Simulation summary

crystal; system; method; max. bond angle Cl-Hf-O [degrees]
gaseous HfCl4(OH2)⁺; doublet, cation of: aquatetrachlorohafnium; ωB97X-D3(BJ); 146
gaseous HfCl3(OiPr)⁻; doublet, anion of: trichloro(isopropoxo)hafnium; ωB97X-D3(BJ); 146